{"formula": "LaB6", "sg": "Pm-3m", "xc": "GGA-PBEsol", "lowest Γ-point phonon frequency excluding acoustic modes (imaginary reported as negative) [cm^-1]": 185.2}
{"formula": "LuO7Si2Y", "sg": "C2/m", "xc": "MACE-MPA-0 (machine-learned potential)", "lowest Γ-point phonon frequency excluding acoustic modes (imaginary reported as negative) [cm^-1]": 62.35}
{"formula": "alpha-PbO2-type titanium dioxide", "xc": "GFN1-xTB (tight binding)", "lowest Γ-point phonon frequency excluding acoustic modes (imaginary reported as negative) [cm^-1]": 138.5}
{"formula": "yttrium disilicide", "sg": "P6/mmm", "case": "biaxially strained by +2% in the (0001) plane", "xc": "GGA-PBEsol", "lowest Γ-point phonon frequency excluding acoustic modes (imaginary reported as negative) [cm^-1]": 152.1}
{"formula": "tungsten molybdenum oxide (WMoO4)", "sg": "P2/c", "xc": "MACE-MPA-0 (machine-learned potential)", "remark": "doubtful: it relaxed to a cell whose proportions differ from the given one's by over 8%", "lowest Γ-point phonon frequency excluding acoustic modes (imaginary reported as negative) [cm^-1]": 100.1}
{"formula": "Al2AsP", "sg": "P-4m2", "case": "keeping the Ga2PAs lattice", "xc": "GGA-PBEsol", "lowest Γ-point phonon frequency excluding acoustic modes (imaginary reported as negative) [cm^-1]": 110.6, "average high-frequency dielectric constant": 8.865, "orientationally averaged refractive index in the long-wavelength limit": 2.977}
{"formula": "lead titanium ruthenium oxide (Pb2TiRuO6)", "sg": "P4/mmm", "xc": "MACE-MPA-0 (machine-learned potential)", "lowest Γ-point phonon frequency excluding acoustic modes (imaginary reported as negative) [cm^-1]": -100.8}
{"formula": "lithium palladium hydride (Li2PdH4)", "sg": "I4/mmm", "xc": "PET-OMat-S (machine-learned potential)", "lowest Γ-point phonon frequency excluding acoustic modes (imaginary reported as negative) [cm^-1]": 222.1}
{"formula": "Al2NP", "sg": "P3m1", "case": "under an applied pressure of 5 GPa", "xc": "PET-OMAD-S+D3(BJ) (machine-learned potential)", "lowest Γ-point phonon frequency excluding acoustic modes (imaginary reported as negative) [cm^-1]": 75.27}
{"formula": "CaF2", "sg": "Fm-3m", "xc": "GGA-PBE", "lowest Γ-point phonon frequency excluding acoustic modes (imaginary reported as negative) [cm^-1]": 229.6, "average high-frequency dielectric constant": 2.256, "orientationally averaged refractive index in the long-wavelength limit": 1.502, "birefringence Δn (ne − no)": 0.000, "experiment": "electronic permittivity = 2.05, refractive index = 1.434 (average index); CaF2 (Fm-3m): size of the birefringence = 0.0025 (evaporated film, from columnar microstructure, optic axis normal to film)"}
{"formula": "magnesium iodide", "sg": "R-3m", "case": "biaxially strained by +3% in the (0001) plane", "xc": "DFT-LDA", "lowest Γ-point phonon frequency excluding acoustic modes (imaginary reported as negative) [cm^-1]": 64.75}
{"formula": "beryllium magnesium oxide (BeMg3O4)", "sg": "I-42m", "xc": "PET-OMat-S (machine-learned potential)", "lowest Γ-point phonon frequency excluding acoustic modes (imaginary reported as negative) [cm^-1]": 279.2}
{"formula": "tin silicide (Sn7Si5)", "sg": "Cm", "xc": "SevenNet-0 (machine-learned potential)", "lowest Γ-point phonon frequency excluding acoustic modes (imaginary reported as negative) [cm^-1]": 24.97}
{"formula": "tungsten disulfide", "sg": "P63/mmc", "xc": "r2SCAN+D3(BJ)-ATM", "lowest Γ-point phonon frequency excluding acoustic modes (imaginary reported as negative) [cm^-1]": 23.62, "average high-frequency dielectric constant": 10.59, "experiment": "WS2 (3R, R3m): electronic permittivity = 6.8 (along c, from reflectance at 0.83 um, at liquid-nitrogen temperature)"}
{"formula": "TaWN2", "sg": "Pmm2", "case": "+3% biaxial strain in the (010) plane, other dimensions held", "xc": "PET-OMat-S (machine-learned potential)", "lowest Γ-point phonon frequency excluding acoustic modes (imaginary reported as negative) [cm^-1]": 123.0}
{"formula": "lead cadmium iodide (PbCdI4)", "sg": "P3m1", "xc": "r2SCAN+rVV10", "lowest Γ-point phonon frequency excluding acoustic modes (imaginary reported as negative) [cm^-1]": 15.62}
{"formula": "Al6AsP5", "sg": "P3m1", "xc": "GFN1-xTB (tight binding)", "lowest Γ-point phonon frequency excluding acoustic modes (imaginary reported as negative) [cm^-1]": 47.59}
{"formula": "Ge3Si", "sg": "P3m1", "case": "biaxially strained by -1.2% in the (0001) plane", "xc": "GFN1-xTB (tight binding)", "lowest Γ-point phonon frequency excluding acoustic modes (imaginary reported as negative) [cm^-1]": 44.06}
{"formula": "Co4Mn3Al", "sg": "Im-3m", "xc": "MACE-MPA-0 (machine-learned potential)", "lowest Γ-point phonon frequency excluding acoustic modes (imaginary reported as negative) [cm^-1]": 145.7}
{"formula": "osbornite (titanium nitride)", "case": "uniaxial strain ε = -3.6% along [111]", "xc": "GGA-PBEsol", "lowest Γ-point phonon frequency excluding acoustic modes (imaginary reported as negative) [cm^-1]": 547.1}
{"formula": "Al2Ru intermetallic", "sg": "P-3m1", "xc": "PET-OMAD-S (machine-learned potential)", "lowest Γ-point phonon frequency excluding acoustic modes (imaginary reported as negative) [cm^-1]": 170.1}
{"formula": "platinum nickel germanide (PtNiGe)", "sg": "Amm2", "xc": "MACE-MPA-0 (machine-learned potential)", "lowest Γ-point phonon frequency excluding acoustic modes (imaginary reported as negative) [cm^-1]": 57.31}
{"formula": "magnesium zinc selenide (MgZnSe2)", "sg": "P3m1", "xc": "GGA-PBEsol", "lowest Γ-point phonon frequency excluding acoustic modes (imaginary reported as negative) [cm^-1]": 49.95, "average high-frequency dielectric constant": 5.979}
{"formula": "tantalum niobium nitride (TaNbN2)", "sg": "Imm2", "xc": "GGA-PBEsol", "lowest Γ-point phonon frequency excluding acoustic modes (imaginary reported as negative) [cm^-1]": 196.4}
{"formula": "NiSi3P4", "sg": "I-42m", "case": "at 6 GPa", "xc": "MACE-MPA-0 (machine-learned potential)", "lowest Γ-point phonon frequency excluding acoustic modes (imaginary reported as negative) [cm^-1]": 97.64}
{"formula": "vacancy-ordered double perovskite K2TiCl6", "sg": "Fm-3m", "xc": "GGA-PBEsol", "lowest Γ-point phonon frequency excluding acoustic modes (imaginary reported as negative) [cm^-1]": -25.69, "average high-frequency dielectric constant": 3.566, "orientationally averaged refractive index in the long-wavelength limit": 1.889, "birefringence Δn (ne − no)": 0.000}
{"formula": "Cs2O6IBr", "sg": "Cm", "xc": "SevenNet-0 (machine-learned potential)", "lowest Γ-point phonon frequency excluding acoustic modes (imaginary reported as negative) [cm^-1]": 42.42}
{"formula": "LiRh", "sg": "P-6m2", "case": "-3% biaxial strain in the (0001) plane, other dimensions held", "xc": "DFT-LDA", "lowest Γ-point phonon frequency excluding acoustic modes (imaginary reported as negative) [cm^-1]": 184.1}
{"formula": "GeNbO4", "sg": "Cmmm", "xc": "MACE-MPA-0 (machine-learned potential)", "lowest Γ-point phonon frequency excluding acoustic modes (imaginary reported as negative) [cm^-1]": 120.0}
{"formula": "magnesium zinc oxide (MgZn3O4)", "sg": "P3m1", "case": "uniaxial [0001] strain of -3%, laterally clamped", "xc": "GGA-PBEsol", "lowest Γ-point phonon frequency excluding acoustic modes (imaginary reported as negative) [cm^-1]": 77.66}
{"formula": "CdGeO6PbZn", "sg": "R3", "xc": "MACE-MPA-0 (machine-learned potential)", "lowest Γ-point phonon frequency excluding acoustic modes (imaginary reported as negative) [cm^-1]": 92.71}
{"formula": "O6TeY2", "sg": "R-3", "xc": "MACE-MPA-0 (machine-learned potential)", "lowest Γ-point phonon frequency excluding acoustic modes (imaginary reported as negative) [cm^-1]": 120.3}